DFT results

## F atom elimination from ReF3 upon gas-phase electron capture to leave the ReF2⁻ anion
r²SCAN-D4//ωB97X-D3(BJ) results
remark: not checked against measurements
thermochemical threshold energy at 0 K: 3.27 eV

## Br⁻ + CHCl⁺ ion-pair channel of gas-phase CHClBr under electron impact
PBE0-D3(BJ)//ωB97X-D3(BJ) results
remark: not checked against measurements
thermochemical threshold energy at 0 K: 8.99 eV

## the aqueous cleavage of the Ge-S bond of Ge(OH)3-SGeH3 (a cluster model of sulfur-passivated germanium) by H3PO4, 3 further explicit waters, etchant at 1 mol/L, an alternative to the lowest path found, associative path
ωB97M-V/C-PCM//B3LYP-D4 results
remark: this method missed its lab check
Gibbs energy barrier at 25 °C (largest rise from the reactants or any minimum reached first): 77.5 kJ/mol

## TiN(111), with a full layer of O in the places of the next N, and H on one O in three, reaction O-H* + MoCl5 → O-MoCl4* + HCl at a full inhibitor layer of trimethoxy(propyl)silane (bound by Si(nPr)(OMe)3 + H* → SiC5H13O2* + CH4O; 1.8 per nm²), 1.62 nm² cell, gas at 10 Pa
transition-state theory on rev-vdW-DF2//r²SCAN+rVV10 results
remark: not checked against measurements; each molecule is taken to wait as the bound ion; from a constrained structure, not a true saddle; with estimated vibrations
log10 of the reverse rate constant in s⁻¹ (400 °C): 12.5
log10 of the reaction probability per collision (400 °C): -0.4

## β-Si3N4(0001) surface with 6.0 OH groups and 6.0 NH groups per nm², etch step (*N)2(*NH)Si(OH) + HF(g) → (*N)2(*NH)SiF + H2O(g) (HF replacing OH, with a neighbouring group of the surface as the proton's relay), periodic slab with a lateral area of 1.50 nm²
HSE06-D3(BJ)//r²SCAN+rVV10 results
remark: r2SCAN+rVV10 missed its lab check on barriers; a higher saddle may lie on the way; the saddle covers only a later part of the step; the saddle covers only part of the step; the surface is metastable, as it has a lower form
reverse barrier (from the adsorbed products): 2.13 eV

## one Pd atom on free-standing monolayer 1H-MoS2 with two neighbouring empty S columns, at the transition state for passing through
r²SCAN+rVV10 results
distance from the sheet's mid-plane: 0.26 Å
Bader charge of Pd: -0.58 e
Hirshfeld moment of Pd: 0.01 μB
net spin moment: 0 μB
shortest Pd-Mo distance: 2.33 Å
deformation energy of the sheet: 2.99 eV

## MnP-type NiSi(010) / about 10 Å of melt-quenched TaN / MnP-type NiSi(010) junction, average of 3 small cells, bottom to top, close-packed directions parallel
r2SCAN results
remark: this method missed its lab check; a learned potential made the glass
rigid work of separation (at the weakest rigid cut): 3.60 J/m²
relaxed work of separation (at the weakest rigid cut): 2.83 J/m²

## gaseous FeS2⁺, quartet, rearranged, cation of: iron disulfide
ωB97X-D3(BJ) results
harmonic wavenumber (mode 1 of 3 in ascending order): 287 cm-1
harmonic wavenumber (mode 2 of 3 in ascending order): 353 cm-1
harmonic wavenumber (mode 3 of 3 in ascending order): 644 cm-1

## bulk SnO2 (P42/mnm) in which W substitutes for 4.17 mol% of the Sn (dopant density 1.1×10²¹ cm⁻³), periodically repeated neutral dopants, lattice constants fixed at the undoped r2SCAN values, no SOC
r2SCAN results
remark: not checked against measurements; dopant states pin the Fermi level, so the carrier count is an estimate
calculated mean energy of the majority-spin impurity band in the gap (above the valence band edge): 1.69 eV
calculated bottom of the majority-spin impurity band in the gap (above the valence band edge): 1.66 eV
calculated top of the majority-spin impurity band in the gap (above the valence band edge): 1.70 eV
filling of the majority-spin impurity band in the gap: 100 %
share on W of the majority-spin impurity band in the gap: 71 %
share on W's neighbors of the majority-spin impurity band in the gap: 8 %

## a-Si:H (10% H, H12Si108 cell), one CH4 molecule, at rest in the lowest-energy site of one cell, centered 2.53 Å from the nearest atom of the pristine glass, shortest H–H contact 2.21 Å
r²SCAN+rVV10 results
remark: a learned potential made the glass
harmonic wavenumber of the guest with the glass held still (7th highest mode): 1300 cm-1
harmonic wavenumber of the guest with the glass held still (8th highest mode): 1300 cm-1
harmonic wavenumber of the guest with the glass held still (9th highest mode): 1290 cm-1
harmonic wavenumber of the guest with the glass held still (10th highest mode): 270 cm-1
harmonic wavenumber of the guest with the glass held still (11th highest mode): 200 cm-1
harmonic wavenumber of the guest with the glass held still (12th highest mode): 170 cm-1

## vapor-phase conversion of Si(OCH3)4 and SiH2Cl2 into SiCl(OCH3)3 and SiH2ClOCH3 by exchange of ligands
ωB97M-V//ωB97X-D3(BJ) results
remark: not checked against measurements
reaction enthalpy at 298 K: -4.8 kJ/mol
Gibbs energy of reaction at 100 °C and 1 bar: -9.8 kJ/mol
Gibbs energy of reaction at 200 °C and 1 bar: -11.5 kJ/mol
Gibbs energy of reaction at 300 °C and 1 bar: -13.2 kJ/mol
Gibbs energy of reaction at 400 °C and 1 bar: -15.0 kJ/mol

## cleavage of the Ga–Sb bond by HF in water for the GaCl2(H2O)-SbH2 cluster model of GaSb, 3 additional explicit H₂O, etchant at 1 mol L⁻¹, path starting with binding of the new group at the metal center
ωB97M-V/SMD//B3LYP-D4 results
remark: this method missed its lab check; includes the metal's uptake of water; the metal may hold too few waters
electronic energy of the product complex relative to the separated reactants: -45.6 kJ/mol

## the reaction CH3NHCH2* → CH3NHCH* + H* on Ir(111)
r²SCAN+rVV10//rev-vdW-DF2 results
remark: the same calculation in rev-vdW-DF2 missed its lab check
activation barrier from the adsorbed reactant: 0.39 eV

## polar orthorhombic (Pca21) Hf0.5Zr0.5O2 with Lu on 6.25% of the cation sites and Ta on 6.25% of the cation sites, stress-free, one quasi-random Hf14Zr14Lu2Ta2O64 cell, single domain, axis 1 the long one and 3 along the polarization as counted from fluorite
PBEsol results
remark: not checked against measurements
piezoelectric constant e33: -1.41 C/m²
piezoelectric constant e31: -1.61 C/m²
piezoelectric constant e32: -1.53 C/m²
piezoelectric constant e15: -0.24 C/m²
piezoelectric constant e24: 0.74 C/m²

## GaSb, interstitial H (H_i), lowest formation energy configuration for each q
HSE06 results
remark: not checked against measurements
relaxation volume (charge +1, Fermi level at the valence band top): 16.0 Å³
relaxation volume (charge +1, Fermi level at the conduction band bottom): 40.5 Å³
slope of the formation energy with tensile biaxial strain in the (001) plane (charge +1, Fermi level at the valence band top): -62 meV/%
slope of the formation energy with tensile strain under uniaxial stress along [110] (charge +1, Fermi level at the valence band top, minimum over orientations): -39 meV/%
slope of the formation energy with tensile strain under uniaxial stress along [110] (charge +1, Fermi level at the valence band top, maximum over orientations): -21 meV/%

## gas-phase reaction MoCl5 → MoCl4 + Cl
a collision-limit estimate on r²SCAN-D4//PBE0-D3(BJ) results
remark: not checked against measurements
log10 of an upper bound on the high-pressure rate constant in s⁻¹ (200 °C): -5.6
log10 of an upper bound on the high-pressure rate constant in s⁻¹ (300 °C): -1.8
log10 of an upper bound on the high-pressure rate constant in s⁻¹ (400 °C): 0.9

## cyclo[C(CH2)CHCHCHCH] adsorbed on Ni-terminated δ-Ni2Si(100) (axes b < a < c)
optB88-vdW//rev-vdW-DF2 results
remark: the same calculation in rev-vdW-DF2 missed its lab check on binding energies
harmonic free energy of adsorption at 10 Pa (200 °C): -1.23 eV
harmonic free energy of adsorption at 10 Pa (300 °C): -0.95 eV
harmonic free energy of adsorption at 10 Pa (400 °C): -0.67 eV

## gaseous SnH(NH2)2, name: diamidohydridotin
ωB97X-D3(BJ) results
lowest Hirshfeld spin population on one amido ligand: 0.12
highest Hirshfeld spin population on one amido ligand: 0.17

## GaN(0001) with 0.75 ML OH and 0.25 ML H2O on the top-layer Ga atoms, band of the torsion of OH2 bonded to Ga (mixed with the torsion of OH bonded to Ga; the 3rd highest in wavenumber of 3 such; one mode per cell), lateral cell size 1.0 nm²
r²SCAN+rVV10 results
remark: the slab has an unscreened polarization field
share of the named motion in the band: 62 %

## HfSiO4 in I41/amd, #141, F at the O position adjacent to interstitial H (F_O–H_i), charge 0, C1 symmetry, local vibrational mode: the 2nd highest of 4, a bend or wag of H across its bond to Si
PBEsol at r²SCAN's lattice results
harmonic wavenumber (96-site cell, one k-point): 1313 cm-1

## wurtzite GaN containing 4.17 at.% indium relative to total cations, fully relaxed, single Ga46In2N48 SQS
r²SCAN+rVV10 results
remark: this method missed its lab check
optical permittivity perpendicular to c: 5.46
optical permittivity along c: 5.63

## bare a-InGaZnO4 surface, C atom (bonded to 2 H and C, and to Ga of the surface) of intact adsorbed C2H4, surface coverage 0.86 nm⁻²
r²SCAN on r²SCAN+rVV10 geometries results
remark: one small patch, and a learned potential made the glass; a bond of the surface opens
Bader charge of C (ground state): -0.31 e
Bader charge of C (with the core hole, counting its charge): -1.18 e
adsorbate's gain of Bader electrons with the core hole (which overstates the charge transfer): 0.48

## the gas-phase reaction Si(CF3)(OMe)3 → Si(CF3)(OMe)2 + OMe
ωB97M-V//PBE0-D3(BJ) results
remark: not checked against measurements
bond dissociation enthalpy at 298 K: 515.2 kJ/mol
Gibbs energy of reaction at 298 K and 1 bar: 458 kJ/mol
Gibbs energy of reaction at 500 K and 1 bar: 418 kJ/mol
Gibbs energy of reaction at 700 K and 1 bar: 379 kJ/mol

## the gas-phase dissociation InCl(NH2)⁻ → InCl + NH2⁻
ωB97M-V//ωB97X-D3(BJ) results
remark: not checked against measurements
dissociation energy at 0 K: 2.83 eV